Computed values

Within r²SCAN+U+rVV10, CsTlCo2Br6 (space group #15) is found to have an energy above the hull (EAH) of 60 meV atom⁻¹, a D_calc of 4.62 g/cm^3 and a formation energy per atom including spin-orbit coupling of -0.955 eV/atom.
Within r2SCAN, Ho(OH)3 (space group #176) is found to have a mean Ho Bader volume of 12.2 Å^3, a mean O Bader volume of 12.8 Å^3 and a mean H Bader volume of 2.7 Å^3.